Relaxed structures from a DFT study of La on Al's site in Ga3AlP4 (P-43m)

They can include metastable forms and reference structures, such as a clean host or a free molecule. Learned potentials proposed many of the starting structures, and made any amorphous part.

A periodic cell (Al5Ga18LaP24, charge +2), relaxed in r2SCAN with forces of up to 0.20 eV/Å left:
48
Lattice="-5.4595 -5.4595 5.4595 -5.4595 5.4595 5.4595 -5.4595 0 -10.9189" pbc="T T T"
P -6.815 1.302 -6.835
Ga -8.13 -2.563 -5.48
Al -5.414 0.019 -5.434
Ga -8.17 2.604 -5.447
P -6.798 -1.288 -4.051
P -9.613 1.356 -4.081
P -9.241 -3.635 -3.65
Ga -5.47 -2.716 -2.716
Ga -8.227 0.027 -2.708
Ga -2.738 0.012 -2.716
Ga -11.007 2.723 -2.728
Ga -5.506 2.724 -2.724
Ga -11.046 -2.596 -2.601
P -4.104 -1.367 -1.383
P -6.864 1.379 -1.365
P -9.605 4.08 -1.367
P -6.8 -4.052 -1.292
P -9.573 -1.295 -1.286
P -12.368 1.347 -1.33
Al -5.498 -0.034 -0.051
Ga -8.216 -2.709 0.04
Al -10.968 0.041 0.048
Ga -8.239 2.715 -0.008
La -15.646 -0.004 0.06
P -12.368 -1.347 1.35
P -4.104 1.306 1.277
P -6.886 4.099 1.331
P -9.566 -4.067 1.389
P -6.856 -1.337 1.36
P -9.596 1.381 1.381
Ga -5.619 2.588 2.568
Ga -5.52 -2.718 2.71
Ga -8.244 -0.013 2.717
Ga -2.756 -0.017 2.683
Ga -13.592 -0.015 2.877
P -3.866 3.684 3.675
P -6.826 -4.093 4.077
P -9.595 -1.367 4.075
P -4.125 -1.355 4.069
P -6.882 1.336 4.08
Ga -8.219 -2.755 5.398
Al -5.467 0.023 5.416
Ga -8.229 2.722 5.436
Al -10.919 -0.03 5.479
P -6.825 -1.382 6.757
P -9.592 1.373 6.815
P -6.881 4.046 6.816
Ga -8.164 0.025 8.072

A periodic cell (Al5Ga18LaP24, charge +2, atomic moments summing to 1.1 μB), relaxed in r2SCAN with forces of up to 0.19 eV/Å left:
48
Lattice="-5.4595 -5.4595 5.4595 -5.4595 5.4595 5.4595 -5.4595 0 -10.9189" pbc="T T T"
P -6.826 1.339 -6.881
Ga -8.074 -2.692 -5.511
Al -5.446 -0.004 -5.523
Ga -8.219 2.728 -5.5
P -6.752 -1.343 -4.107
P -9.528 1.318 -4.123
P -9.22 -3.858 -3.848
Ga -2.799 -0.08 -2.866
Ga -8.154 -0.018 -2.766
Ga -5.449 2.697 -2.78
Ga -10.894 -2.66 -2.667
Ga -10.834 2.595 -2.673
P -4.082 -1.38 -1.386
P -6.805 1.354 -1.412
P -9.535 4.062 -1.383
P -9.519 -1.321 -1.35
P -12.277 1.281 -1.348
Al -5.446 0.013 -0.056
Ga -8.165 -2.728 -0.038
Al -10.899 -0.021 0.044
Ga -8.168 2.681 -0.034
La -0.445 0.346 0.392
P -9.568 -4.088 1.272
P -12.275 -1.411 1.334
P -6.818 -1.332 1.294
P -4.067 1.34 1.331
P -9.53 1.357 1.348
P -6.82 4.042 1.328
Ga -5.411 -2.688 2.608
Ga -8.17 -0.011 2.694
Ga -10.891 2.706 2.7
Ga -5.435 2.732 2.733
Ga -13.549 -0.083 2.774
Ga -2.838 -0.04 2.805
P -7.102 -3.842 3.722
P -9.602 -1.328 4.026
P -4.152 -1.421 4.143
P -6.801 1.323 4.057
P -12.241 1.378 4.097
P -4.161 4.108 4.143
Ga -8.281 -2.648 5.407
Al -10.955 -0.032 5.443
Ga -8.255 2.595 5.367
Al -5.495 -0.013 5.484
P -6.838 -1.408 6.818
P -9.579 1.28 6.813
P -7.125 3.682 7.115
Ga -8.226 -0.062 8.221

A periodic cell (Al5Ga18LaP24, charge -2), relaxed in r2SCAN with forces of up to 0.14 eV/Å left:
48
Lattice="-5.4595 -5.4595 5.4595 -5.4595 5.4595 5.4595 -5.4595 0 -10.9189" pbc="T T T"
P -9.546 -1.378 -6.825
P -6.822 1.283 -6.841
La -10.266 -4.721 -6.102
Al -5.452 -0.013 -5.505
Ga -8.137 2.634 -5.436
Ga -8.115 -2.663 -5.328
P -4.162 1.374 -4.164
P -12.15 4.224 -4.223
P -9.577 1.355 -4.082
P -6.772 -1.305 -4.042
P -9.31 -3.949 -3.702
Ga -13.54 -0.158 -2.801
Ga -2.862 -0.043 -2.805
Ga -10.97 2.79 -2.775
Ga -8.229 0.018 -2.713
Ga -5.468 2.71 -2.734
Ga -10.922 -2.701 -2.624
P -4.118 -1.415 -1.353
P -12.312 1.345 -1.354
P -6.841 1.373 -1.38
P -6.781 -4.085 -1.25
P -9.578 -1.305 -1.3
P -9.557 4.023 -1.323
Al -5.471 -0.004 -0.063
Ga -8.227 -2.737 0.003
Al -10.948 0.038 0.04
Ga -8.192 2.676 0.029
P -6.874 -1.293 1.314
P -4.124 1.294 1.313
P -12.295 -1.378 1.373
P -9.582 1.375 1.402
P -6.834 4.075 1.378
Ga -2.698 -0.079 2.645
Ga -5.579 -2.647 2.657
Ga -5.49 2.633 2.681
Ga -8.228 0.013 2.766
Ga -10.944 2.687 2.777
Ga -13.566 -0.06 2.894
P -7.192 -3.929 3.855
P -3.92 3.802 3.919
P -9.631 -1.32 4.103
P -6.854 1.353 4.115
Al -5.427 0.001 5.417
Ga -8.296 -2.686 5.455
Al -10.903 0.026 5.54
Ga -8.145 2.789 5.53
P -6.739 -1.422 6.74
P -9.536 1.34 6.896

A periodic cell (Al5Ga18LaP24, charge +1, atomic moments summing to 0.6 μB), relaxed in r2SCAN with forces of up to 0.22 eV/Å left:
48
Lattice="-5.4595 -5.4595 5.4595 -5.4595 5.4595 5.4595 -5.4595 0 -10.9189" pbc="T T T"
P -6.845 1.333 -6.863
Ga -8.07 -2.684 -5.476
Al -5.46 0.004 -5.516
Ga -8.209 2.705 -5.478
La -11.025 -4.856 -5.33
P -4.14 1.367 -4.175
P -6.758 -1.331 -4.083
P -9.546 1.326 -4.103
P -12.345 3.945 -4.031
P -9.14 -3.802 -3.69
Ga -2.846 -0.105 -2.866
Ga -5.464 2.706 -2.758
Ga -13.638 -0.069 -2.718
Ga -8.178 -0.009 -2.743
Ga -10.912 2.654 -2.719
Ga -10.914 -2.656 -2.612
P -4.09 -1.394 -1.355
P -6.822 1.362 -1.392
P -9.562 4.046 -1.363
P -9.534 -1.305 -1.307
P -12.272 1.309 -1.347
Al -5.452 0.017 -0.05
Ga -8.182 -2.734 -0.005
Ga -8.188 2.69 -0.009
Al -10.915 0.011 0.062
P -6.825 -1.322 1.306
P -6.824 4.045 1.347
P -12.283 -1.4 1.351
P -4.09 1.333 1.351
P -9.542 1.365 1.386
Ga -5.437 -2.687 2.614
Ga -2.758 -0.081 2.724
Ga -8.184 -0.016 2.725
Ga -10.906 2.712 2.742
Ga -5.458 2.699 2.736
Ga -13.532 -0.11 2.85
P -7.194 -3.833 3.682
P -4.121 -1.425 4.122
P -9.621 -1.324 4.063
P -6.821 1.322 4.086
P -4.095 4.051 4.081
P -12.234 1.369 4.154
Ga -8.307 -2.674 5.429
Ga -8.195 2.662 5.449
Al -10.93 -0.006 5.501
Al -5.464 -0.019 5.462
P -6.807 -1.43 6.794
P -9.537 1.313 6.836

A periodic cell (Al5Ga18LaP24, charge +1, atomic moments summing to 0.5 μB), relaxed in r2SCAN with forces of up to 0.22 eV/Å left:
48
Lattice="-5.4595 -5.4595 5.4595 -5.4595 5.4595 5.4595 -5.4595 0 -10.9189" pbc="T T T"
P -6.863 1.337 -6.855
Ga -8.082 -2.659 -5.467
Al -5.468 0.02 -5.512
Ga -8.212 2.705 -5.471
La -10.919 -4.834 -5.44
P -6.77 -1.31 -4.08
P -9.568 1.344 -4.102
P -9.159 -3.775 -3.676
Ga -2.858 -0.087 -2.866
Ga -5.482 2.722 -2.757
Ga -5.463 -2.735 -2.716
Ga -13.643 -0.059 -2.731
Ga -8.202 0.006 -2.744
Ga -10.931 2.699 -2.735
Ga -10.948 -2.654 -2.613
P -4.108 -1.375 -1.363
P -12.292 1.338 -1.36
P -6.844 1.378 -1.396
P -9.572 4.064 -1.358
P -6.793 -4.072 -1.301
P -9.562 -1.291 -1.313
Al -5.472 0.032 -0.06
Ga -8.203 -2.709 -0.006
Ga -8.201 2.706 -0.007
Al -10.936 0.035 0.053
P -9.613 -4.071 1.287
P -12.3 -1.378 1.348
P -6.846 -1.297 1.304
P -4.113 1.342 1.344
P -6.835 4.066 1.347
P -9.561 1.38 1.384
Ga -5.463 -2.662 2.608
Ga -2.765 -0.06 2.711
Ga -8.204 0.003 2.731
Ga -5.476 2.7 2.718
Ga -13.547 -0.091 2.852
P -7.215 -3.814 3.69
P -4.08 4.023 4.05
P -4.132 -1.409 4.116
P -9.634 -1.313 4.067
P -6.839 1.345 4.087
Ga -8.316 -2.666 5.441
Al -10.937 0.017 5.501
Al -5.474 0 5.452
Ga -8.199 2.704 5.451
P -6.812 -1.414 6.788
P -9.545 1.341 6.839
P -6.87 4.016 6.852

A periodic cell (Al5Ga18LaP24, charge +1, atomic moments summing to 0.6 μB), relaxed in r2SCAN with forces of up to 0.26 eV/Å left:
48
Lattice="-5.4595 -5.4595 5.4595 -5.4595 5.4595 5.4595 -5.4595 0 -10.9189" pbc="T T T"
P -6.792 1.309 -6.888
Ga -8.075 -2.607 -5.544
Al -5.397 0.029 -5.483
Ga -8.181 2.662 -5.539
La -10.621 5.364 -4.925
P -6.755 -1.296 -4.112
P -9.568 1.349 -4.125
P -9.122 -3.62 -3.706
Ga -8.189 0.008 -2.751
Ga -10.972 -2.601 -2.653
Ga -2.72 -0.02 -2.729
Ga -10.966 2.619 -2.703
Ga -5.47 2.697 -2.744
P -4.11 -1.382 -1.388
P -6.833 1.348 -1.381
P -9.58 4.085 -1.426
P -9.535 -1.31 -1.315
P -12.314 1.286 -1.337
Ga -8.174 -2.73 0.006
Al -5.475 -0.04 -0.029
Ga -8.217 2.698 -0.042
Al -10.926 -0.004 0.051
P -12.316 -1.398 1.336
P -4.108 1.32 1.3
P -6.878 4.05 1.333
P -9.528 -4.088 1.357
P -6.825 -1.373 1.359
P -9.569 1.365 1.36
Ga -5.516 2.64 2.632
Ga -5.493 -2.765 2.719
Ga -8.209 -0.029 2.703
Ga -2.818 -0.017 2.728
Ga -10.911 2.736 2.707
Ga -13.517 -0.012 2.826
P -4.043 3.917 3.909
P -6.828 -4.117 4.085
P -9.577 -1.381 4.062
P -4.143 -1.381 4.104
P -6.854 1.326 4.061
P -12.208 1.379 4.149
Ga -8.207 -2.759 5.403
Al -5.49 -0.001 5.445
Ga -8.32 2.594 5.384
Al -10.926 -0.078 5.483
P -6.837 -1.379 6.779
P -9.617 1.287 6.832
P -7.132 3.786 6.983
Ga -8.2 -0.041 8.143

A periodic cell (Al5Ga18LaP24), relaxed in r2SCAN with forces of up to 0.16 eV/Å left:
48
Lattice="-5.4595 -5.4595 5.4595 -5.4595 5.4595 5.4595 -5.4595 0 -10.9189" pbc="T T T"
P -6.837 1.312 -6.884
Ga -8.106 -2.681 -5.466
Al -5.461 0 -5.515
Ga -8.204 2.663 -5.486
La -11.124 -5.208 -5.232
P -4.139 1.364 -4.171
P -6.766 -1.328 -4.102
P -9.569 1.313 -4.098
P -9.241 -3.844 -3.813
Ga -2.823 -0.048 -2.835
Ga -5.479 2.701 -2.76
Ga -10.899 -2.676 -2.658
Ga -8.192 -0.027 -2.743
Ga -10.933 2.599 -2.665
P -4.096 -1.394 -1.369
P -6.836 1.356 -1.399
P -9.572 4.052 -1.381
P -9.558 -1.321 -1.31
P -12.306 1.273 -1.306
Al -5.469 0.004 -0.062
Ga -8.189 -2.737 -0.012
Ga -8.215 2.683 -0.018
Al -10.935 -0.022 0.069
P -6.831 -1.322 1.293
P -4.093 1.314 1.322
P -12.312 -1.415 1.356
P -9.569 1.352 1.381
P -6.859 4.029 1.35
Ga -5.479 -2.692 2.628
Ga -8.203 -0.03 2.713
Ga -10.924 2.714 2.733
Ga -5.471 2.664 2.702
Ga -2.819 -0.088 2.76
Ga -13.576 -0.049 2.804
P -7.092 -3.887 3.776
P -4.081 3.975 4.043
P -4.161 -1.42 4.135
P -9.631 -1.342 4.065
P -6.841 1.312 4.079
P -12.253 1.354 4.141
Ga -8.28 -2.694 5.403
Ga -8.268 2.602 5.439
Al -10.965 -0.039 5.49
Al -5.5 -0.033 5.475
P -6.843 -1.42 6.813
P -9.604 1.276 6.842
P -7.051 3.769 7.026
Ga -8.207 -0.068 8.201

A periodic cell (Al5Ga18LaP24, charge -1, atomic moments summing to 0.3 μB), relaxed in r2SCAN:
48
Lattice="-5.4595 -5.4595 5.4595 -5.4595 5.4595 5.4595 -5.4595 0 -10.9189" pbc="T T T"
P -6.85 1.332 -6.924
Al -5.479 0.015 -5.559
Ga -8.253 2.76 -5.552
Ga -8.085 -2.694 -5.484
P -4.148 1.362 -4.213
P -6.759 -1.322 -4.126
P -9.546 1.336 -4.142
P -9.21 -3.908 -3.881
Ga -2.817 -0.057 -2.892
Ga -8.176 -0.004 -2.783
Ga -5.467 2.687 -2.795
Ga -10.827 -2.666 -2.677
Ga -10.901 2.597 -2.689
P -4.088 -1.388 -1.395
P -6.822 1.36 -1.418
P -9.558 4.061 -1.401
P -9.523 -1.31 -1.33
P -12.282 1.264 -1.334
Al -5.442 0.027 -0.068
Ga -8.167 -2.741 -0.021
Al -10.929 -0.026 0.047
Ga -8.201 2.679 -0.04
P -12.298 -1.425 1.332
P -6.814 -1.303 1.275
P -4.065 1.335 1.321
P -6.835 4.016 1.327
P -9.558 1.356 1.36
Ga -5.461 -2.696 2.591
Ga -8.167 0.005 2.696
Ga -10.923 2.708 2.713
Ga -5.411 2.757 2.749
Ga -2.842 -0.145 2.772
Ga -13.548 -0.047 2.784
P -7.069 -3.92 3.693
P -9.622 -1.325 4.02
P -4.18 -1.432 4.147
P -6.806 1.341 4.061
P -12.235 1.358 4.14
P -4.238 4.182 4.196
Ga -8.27 -2.673 5.321
Ga -8.264 2.6 5.412
Al -10.947 -0.039 5.48
Al -5.506 -0.027 5.477
La -6.011 -4.917 5.968
P -6.846 -1.415 6.811
P -9.58 1.261 6.824
P -7.05 3.732 7.017
Ga -8.248 -0.099 8.246

A periodic cell (Al5Ga18LaP24, charge -1, atomic moments summing to 0.3 μB), relaxed in r2SCAN with forces of up to 0.18 eV/Å left:
48
Lattice="-5.4595 -5.4595 5.4595 -5.4595 5.4595 5.4595 -5.4595 0 -10.9189" pbc="T T T"
P -6.857 1.365 -6.872
Ga -8.134 -2.642 -5.467
Al -5.476 0.05 -5.504
Ga -8.241 2.735 -5.486
La -11.109 -5.207 -5.101
P -6.78 -1.286 -4.1
P -9.586 1.361 -4.09
P -9.231 -3.765 -3.759
Ga -2.82 -0.004 -2.835
Ga -5.482 -2.699 -2.719
Ga -8.206 0.007 -2.742
Ga -5.488 2.735 -2.749
Ga -10.92 -2.613 -2.639
Ga -10.95 2.623 -2.644
P -4.111 -1.341 -1.371
P -6.849 1.388 -1.388
P -9.599 4.103 -1.374
P -6.789 -4.073 -1.301
P -9.572 -1.263 -1.291
P -12.325 1.294 -1.283
Ga -8.197 -2.692 -0.012
Al -5.483 0.04 -0.048
Ga -8.232 2.729 -0.022
Al -10.95 0.015 0.097
P -9.601 -4.053 1.3
P -6.845 -1.287 1.311
P -4.104 1.349 1.334
P -6.871 4.07 1.343
P -12.327 -1.375 1.378
P -9.579 1.398 1.394
Ga -5.494 -2.668 2.641
Ga -8.216 0.012 2.724
Ga -5.49 2.701 2.697
Ga -13.586 -0.009 2.82
Ga -2.845 -0.042 2.784
P -7.03 -3.922 3.822
P -4.128 4.043 4.038
P -4.19 -1.376 4.149
P -9.622 -1.326 4.077
P -6.846 1.351 4.091
Ga -8.253 -2.701 5.4
Ga -8.287 2.646 5.434
Al -10.958 -0.01 5.496
Al -5.515 0.006 5.494
P -6.854 -1.384 6.822
P -9.611 1.319 6.846
P -7.102 3.778 7.079
Ga -8.22 -0.028 8.203

A periodic cell (Al5Ga18LaP24), relaxed in r2SCAN with forces of up to 0.27 eV/Å left:
48
Lattice="-5.4595 -5.4595 5.4595 -5.4595 5.4595 5.4595 -5.4595 0 -10.9189" pbc="T T T"
P -6.859 1.361 -6.877
Ga -8.098 -2.656 -5.454
Al -5.474 0.04 -5.517
Ga -8.247 2.74 -5.482
P -6.763 -1.294 -4.095
P -9.565 1.343 -4.091
P -9.241 -3.851 -3.84
Ga -2.832 -0.023 -2.841
Ga -5.48 2.724 -2.76
Ga -5.464 -2.712 -2.719
Ga -8.185 0.003 -2.739
Ga -10.874 -2.647 -2.65
Ga -10.922 2.614 -2.649
P -4.097 -1.357 -1.357
P -6.839 1.39 -1.393
P -9.575 4.085 -1.374
P -6.799 -4.066 -1.313
P -9.554 -1.284 -1.305
P -12.305 1.297 -1.294
Ga -8.188 -2.697 -0.006
Al -5.467 0.053 -0.048
Ga -8.215 2.719 -0.009
Al -10.94 0.005 0.082
La -0.453 0.436 0.402
P -9.603 -4.064 1.283
P -6.829 -1.278 1.293
P -4.087 1.365 1.345
P -12.312 -1.388 1.368
P -9.566 1.386 1.386
P -6.859 4.062 1.359
Ga -5.472 -2.648 2.626
Ga -8.198 0.006 2.718
Ga -2.837 -0.078 2.79
Ga -13.574 -0.022 2.813
Ga -5.46 2.739 2.754
P -7.103 -3.842 3.735
P -9.643 -1.301 4.061
P -6.841 1.345 4.092
P -4.174 -1.395 4.164
P -4.182 4.115 4.154
Ga -8.29 -2.643 5.384
Ga -8.284 2.617 5.447
Al -10.978 -0.004 5.494
Al -5.517 0 5.502
P -6.86 -1.393 6.838
P -9.618 1.3 6.853
P -7.075 3.749 7.059
Ga -8.246 -0.043 8.247

A periodic cell (Al5Ga18LaP24, charge -2), relaxed in r2SCAN with forces of up to 0.18 eV/Å left:
48
Lattice="-5.4595 -5.4595 5.4595 -5.4595 5.4595 5.4595 -5.4595 0 -10.9189" pbc="T T T"
La -5.656 0.274 -10.443
P -6.862 1.375 -6.878
Ga -8.132 -2.645 -5.481
Al -5.482 0.057 -5.514
Ga -8.268 2.775 -5.503
P -6.785 -1.277 -4.109
P -9.586 1.367 -4.098
P -9.202 -3.726 -3.729
Ga -8.208 0.006 -2.754
Ga -2.813 0 -2.846
Ga -5.482 2.729 -2.756
Ga -5.485 -2.695 -2.727
Ga -10.918 -2.58 -2.633
Ga -10.951 2.618 -2.647
P -4.115 -1.335 -1.38
P -6.845 1.384 -1.39
P -9.609 4.111 -1.382
P -9.565 -1.247 -1.284
P -12.321 1.274 -1.28
Ga -8.186 -2.703 -0.027
Al -5.486 0.041 -0.047
Ga -8.232 2.732 -0.036
Al -10.948 0.013 0.107
P -9.592 -4.057 1.294
P -6.847 -1.297 1.311
P -4.103 1.348 1.334
P -6.868 4.064 1.33
P -12.328 -1.378 1.379
P -9.573 1.402 1.398
Ga -5.497 -2.685 2.641
Ga -8.213 0.016 2.722
Ga -5.486 2.702 2.693
Ga -13.592 -0.019 2.803
Ga -2.859 -0.046 2.798
P -6.982 -3.983 3.842
P -9.609 -1.342 4.073
P -12.236 1.373 4.15
P -6.835 1.351 4.091
P -4.176 4.096 4.052
P -4.206 -1.383 4.159
Ga -8.228 -2.743 5.382
Ga -8.287 2.65 5.414
Al -10.951 -0.015 5.488
Al -5.519 0.003 5.505
P -6.863 -1.39 6.824
P -9.613 1.326 6.832
P -7.128 3.756 7.102
Ga -8.23 -0.025 8.197

A periodic cell (Al5Ga18LaP24, charge -2), relaxed in r2SCAN with forces of up to 0.14 eV/Å left:
48
Lattice="-5.4595 -5.4595 5.4595 -5.4595 5.4595 5.4595 -5.4595 0 -10.9189" pbc="T T T"
La -5.514 0.072 -10.813
P -6.81 1.335 -6.872
Ga -8.124 -2.694 -5.453
Al -5.436 0.017 -5.503
Ga -8.159 2.68 -5.478
P -6.764 -1.304 -4.11
P -9.563 1.361 -4.111
P -12.507 3.83 -3.86
P -9.28 -3.864 -3.823
Ga -13.58 -0.02 -2.787
Ga -2.811 -0.01 -2.845
Ga -10.897 -2.67 -2.674
Ga -5.455 -2.689 -2.726
Ga -8.181 -0.002 -2.749
Ga -10.914 2.631 -2.662
P -4.082 -1.344 -1.378
P -6.825 1.383 -1.401
P -9.552 4.093 -1.37
P -6.771 -4.067 -1.311
P -9.548 -1.285 -1.318
P -12.295 1.296 -1.306
Al -5.471 0.02 -0.071
Ga -8.183 -2.682 -0.009
Ga -8.189 2.741 -0.011
Al -10.906 0.01 0.076
P -9.588 -4.066 1.294
P -6.824 -1.29 1.31
P -4.084 1.317 1.318
P -12.292 -1.358 1.372
P -9.545 1.386 1.386
P -6.834 4.088 1.353
Ga -10.914 -2.699 2.71
Ga -5.472 -2.68 2.665
Ga -8.19 -0.002 2.731
Ga -5.459 2.663 2.677
Ga -13.549 -0.014 2.831
Ga -2.811 -0.021 2.784
P -7.053 -3.898 3.83
P -4.143 -1.402 4.144
P -9.604 -1.309 4.092
P -6.815 1.359 4.101
Ga -8.245 -2.704 5.425
Al -10.943 0.002 5.491
Al -5.466 -0.001 5.462
Ga -8.251 2.651 5.453
P -6.783 -1.414 6.77
P -9.586 1.317 6.861
P -9.402 -1.526 9.371

A periodic cell (Al5Ga18LaP24), relaxed in r2SCAN with forces of up to 0.19 eV/Å left:
48
Lattice="-5.4595 -5.4595 5.4595 -5.4595 5.4595 5.4595 -5.4595 0 -10.9189" pbc="T T T"
P -6.815 1.34 -6.883
P -9.594 -1.396 -6.78
Ga -8.083 -2.668 -5.465
Al -5.44 0.024 -5.515
Ga -8.186 2.7 -5.487
Al -10.934 -0.007 -5.442
La -11.172 -5.152 -5.203
P -6.743 -1.31 -4.105
P -9.538 1.337 -4.1
P -9.224 -3.842 -3.828
Ga -2.8 -0.022 -2.844
Ga -10.87 -2.657 -2.662
Ga -13.65 -0.047 -2.709
Ga -8.163 -0.006 -2.746
Ga -10.899 2.621 -2.667
P -4.071 -1.368 -1.372
P -6.813 1.376 -1.397
P -9.546 4.078 -1.381
P -9.532 -1.298 -1.316
P -12.277 1.297 -1.312
Al -5.439 0.033 -0.06
Ga -8.162 -2.711 -0.018
Ga -8.187 2.712 -0.018
Al -10.912 -0.001 0.064
P -9.575 -4.068 1.282
P -6.805 -1.294 1.287
P -4.06 1.343 1.325
P -6.831 4.057 1.35
P -12.281 -1.394 1.356
P -9.541 1.374 1.372
Ga -5.447 -2.658 2.622
Ga -10.915 -2.74 2.701
Ga -8.179 -0.006 2.709
Ga -10.897 2.734 2.728
Ga -5.443 2.696 2.709
Ga -2.791 -0.068 2.765
Ga -13.549 -0.03 2.801
P -7.073 -3.848 3.751
P -9.606 -1.319 4.061
P -6.817 1.334 4.078
P -12.227 1.379 4.136
P -4.081 4.022 4.066
Ga -8.251 -2.665 5.397
Ga -8.251 2.617 5.437
Al -10.941 -0.016 5.485
P -6.818 -1.393 6.815
P -9.584 1.296 6.843
P -7.037 3.773 7.033

A periodic cell (Al5Ga18LaP24), relaxed in r2SCAN with forces of up to 0.10 eV/Å left:
48
Lattice="-5.4595 -5.4595 5.4595 -5.4595 5.4595 5.4595 -5.4595 0 -10.9189" pbc="T T T"
P -9.327 3.738 -7.048
P -6.793 1.285 -6.849
La -10.478 -5.017 -5.892
Al -5.433 -0.017 -5.49
Ga -8.11 -2.65 -5.372
Ga -8.118 2.608 -5.44
P -12.197 4.134 -4.171
P -6.768 -1.306 -4.051
P -9.569 1.348 -4.083
P -4.151 1.381 -4.141
P -9.313 -3.862 -3.739
Ga -13.565 -0.094 -2.792
Ga -2.83 -0.029 -2.806
Ga -10.961 2.743 -2.758
Ga -5.462 -2.735 -2.693
Ga -8.212 0.009 -2.712
Ga -5.48 2.741 -2.731
Ga -10.932 -2.668 -2.621
P -4.085 -1.397 -1.357
P -6.837 1.377 -1.379
P -9.551 4.051 -1.357
P -6.799 -4.07 -1.279
P -9.579 -1.288 -1.293
P -12.314 1.351 -1.337
Al -5.464 -0.005 -0.073
Ga -8.222 -2.709 0.011
Ga -8.192 2.714 0.011
Al -10.941 0.039 0.058
P -6.863 -1.286 1.309
P -4.099 1.286 1.305
P -12.31 -1.365 1.372
P -9.566 1.385 1.399
P -6.834 4.075 1.382
Ga -5.544 -2.643 2.645
Ga -2.691 -0.068 2.667
Ga -5.479 2.61 2.656
Ga -13.579 -0.023 2.849
Ga -8.218 0.011 2.754
P -7.163 -3.86 3.845
P -4.092 -1.398 4.091
P -9.634 -1.302 4.106
P -6.836 1.348 4.106
Al -5.431 -0.006 5.429
Ga -8.301 -2.672 5.459
Al -10.934 0.028 5.523
Ga -8.146 2.746 5.506
P -6.767 -1.409 6.762
P -9.551 1.353 6.881

A periodic cell (Al5Ga18LaP24, charge -1, atomic moments summing to 0.3 μB), relaxed in r2SCAN with forces of up to 0.25 eV/Å left:
48
Lattice="-5.4595 -5.4595 5.4595 -5.4595 5.4595 5.4595 -5.4595 0 -10.9189" pbc="T T T"
P -9.544 -1.401 -6.826
P -6.811 1.283 -6.84
La -10.321 -4.825 -6.045
Al -5.442 -0.014 -5.496
Ga -8.13 2.62 -5.434
Ga -8.11 -2.657 -5.331
P -4.155 1.375 -4.15
P -12.16 4.193 -4.208
P -9.573 1.343 -4.083
P -6.765 -1.303 -4.037
P -9.32 -3.916 -3.712
Ga -13.546 -0.137 -2.803
Ga -2.843 -0.039 -2.806
Ga -10.964 2.768 -2.771
Ga -8.221 0.013 -2.706
Ga -5.473 2.722 -2.734
Ga -10.933 -2.685 -2.617
P -4.104 -1.404 -1.356
P -6.84 1.379 -1.377
P -6.795 -4.077 -1.261
P -9.582 -1.296 -1.296
P -12.323 1.353 -1.347
P -9.555 4.037 -1.337
Al -5.469 -0.002 -0.07
Ga -8.23 -2.722 0.008
Al -10.947 0.043 0.046
Ga -8.191 2.698 0.023
P -6.874 -1.285 1.308
P -4.117 1.291 1.311
P -12.3 -1.372 1.37
P -9.576 1.382 1.398
P -6.829 4.076 1.38
Ga -5.571 -2.64 2.647
Ga -2.693 -0.073 2.652
Ga -5.493 2.616 2.673
Ga -8.231 0.009 2.759
Ga -10.933 2.701 2.777
Ga -13.57 -0.049 2.874
P -7.177 -3.9 3.854
P -3.898 3.766 3.894
P -9.636 -1.314 4.105
P -6.853 1.343 4.113
Al -5.427 -0.007 5.417
Ga -8.302 -2.682 5.458
Al -10.916 0.031 5.531
Ga -8.145 2.774 5.522
P -6.75 -1.423 6.746
P -9.544 1.349 6.896
